Calculated properties

Al₂Cr₃TaC₂ in P3m1
functional: SevenNet-l3i5 (machine-learned potential)
elastic stiffness constant C44: 66.73 GPa
polycrystalline Poisson's ratio ν (Hill average): 0.326
speed of sound (longitudinal, polycrystalline): 6.032 km/s
transverse sound velocity vt of the polycrystalline aggregate: 3.065 km/s
ΘD (elastic): 444.9 K

NiLaRbO₃ in C2/m
functional: PBE+U
net spin moment: 0.00 μB/atom